DFT results

compound	symmetry	theory	density of states N(E) averaged over approximately EF ± 0.4 eV [states/eV per atom]
Hf2ZrTi3N6 (hafnium zirconium titanium nitride)	Cm	HSE06 hybrid DFT	0.295